Within r²SCAN, orthorhombic Co6Pt18BP3 [Pmmm] is found to have a density of 16.37 g/cm3, a signed distance to the hull of all other phases (positive above) of 34 meV/atom, a cohesive energy E_c of 5.49 eV atom⁻¹ and a density of states at the Fermi level of 0.45 per eV per atom. Within r2SCAN+rVV10, monoclinic (CH4)12(CSe2) [C2] is found to have a density of 0.97 g/cm3, a signed distance to the hull of all other phases (positive above) of 34 meV/atom and a cohesive energy E_c of 3.66 eV atom⁻¹. Experimentally, Ta2O5 (phase not stated) has a density of 8.2 g/cm³ (printed as specific gravity). Experimentally, Ta2O5 (rhombic) has a cohesive energy of 7.1745 eV per atom (0 K). tetragonal tantalum pentoxide [I4/mmm] was studied in r²SCAN, where its density equals 7.40 g/cm3, its signed distance to the hull of all other phases (positive above) equals 38 meV/atom and its cohesive energy E_c equals 7.35 eV atom⁻¹. Experiment gives Bi2O3 (P-421c) a density of 9.14 g/cm³ (β, tetragonal). Experiment gives Bi2O3 (monoclinic, P21/c) a cohesive energy of 3.573 eV per atom (0 K). β-bismuth oxide was studied in r²SCAN, where its density equals 8.91 g/cm3, its signed distance to the hull of all other phases (positive above) equals 8 meV/atom and its cohesive energy E_c equals 3.89 eV atom⁻¹.